{"compound": "Mo2VKO8", "space_group": "No. 15", "method": "r2SCAN + spin-orbit coupling", "orbital moments (spins along [−0.89 0 1], V) [μB]": -0.042, "orbital moments (spins along [−0.89 0 1], Mo) [μB]": -0.003, "orbital moments (spins along [0.43 0 1], V) [μB]": -0.035, "orbital moments (spins along [0.43 0 1], Mo) [μB]": -0.003}
{"compound": "ordered In0.25Ga1.75O3", "space_group": "No. 2", "system": "Mg incorporated on the In sublattice, in the growth that favours it most", "method": "r2SCAN with HSE06 band edges", "remark": "further charges may be stable", "formation energy with Fermi level at valence band top (charge 0) [eV]": 1.73}
{"compound": "CuAg2SbS4", "space_group": "No. 121", "method": "HSE06 + spin-orbit coupling", "undoped conductivity over relaxation time (a, 600 K) [×10¹⁸ per Ω m s]": 0.0062, "undoped conductivity over relaxation time (a, 900 K) [×10¹⁸ per Ω m s]": 0.11, "undoped conductivity over relaxation time (c, 600 K) [×10¹⁸ per Ω m s]": 0.0046, "undoped conductivity over relaxation time (c, 900 K) [×10¹⁸ per Ω m s]": 0.079}
{"compound": "RhNiNa4O6", "space_group": "No. 5", "method": "r²SCAN", "mean field temperature [K]": 181, "magnon bandwidth [meV]": 94, "exchange stiffness [pJ/m]": 0.19}
{"compound": "KHC3O2", "space_group": "No. 14", "method": "r2SCAN + spin-orbit coupling", "remark": "The holes are so heavy that they may hop rather than move in bands, which the calculation assumes", "undoped Seebeck coefficient (best conducting, 900 K) [μV/K]": -239, "undoped Seebeck coefficient (second, 900 K) [μV/K]": -716}
{"compound": "ZrTeS4", "space_group": "No. 10", "method": "r2SCAN+rVV10 shifted to the HSE06 gap", "direct absorption at 589 nm [per μm]": 17}
{"compound": "LaHfTiIr2", "space_group": "I-4m2", "system": "193Ir Mössbauer spectrum", "method": "r²SCAN", "quadrupole splitting (Ir) [mm/s]": -3.42, "field gradient Vzz (Ir) [×10²¹ V/m²]": -22.1, "field gradient's asymmetry (Ir)": 0.12}
{"compound": "interface between a-Al0.7Ga0.3O1.5 and Si", "method": "r²SCAN", "remark": "a learned potential made the glass; this method failed its lab check", "insulator density [g/cm³]": 3.604, "insulator's optical permittivity": 2.867}
{"compound": "Ga5As3Se3", "space_group": "Pmm2", "system": "Gd on Ga's site, site 2g at 0 0.34 0.01, in the growth that favours it most", "method": "r2SCAN+rVV10 with HSE06 band edges", "formation energy with Fermi level in mid gap [eV]": 1.65}
{"compound": "Pt3CuGa", "space_group": "C2/c", "method": "r²SCAN", "field gradient's asymmetry (Cu)": 0.19}
{"compound": "ZrBaGe2O7", "space_group": "No. 5", "method": "r²SCAN", "rms displacement at 298 K (Ge, a) [Å]": 0.065, "rms displacement at 298 K (Ge, b) [Å]": 0.071, "rms displacement at 298 K (Ge, c) [Å]": 0.064, "rms displacement at 298 K (O, a) [Å]": 0.096, "rms displacement at 298 K (O, b) [Å]": 0.093, "rms displacement at 298 K (O, c) [Å]": 0.096}
{"compound": "IrRhSr2O6", "space_group": "No. 12", "method": "r²SCAN", "field gradient Vzz (Ir) [×10²¹ V/m²]": 2.63, "field gradient's asymmetry (Ir)": 0.99, "quadrupole coupling size (Ir) [MHz]": 52.0, "highest NQR line (Ir) [MHz]": 29.9}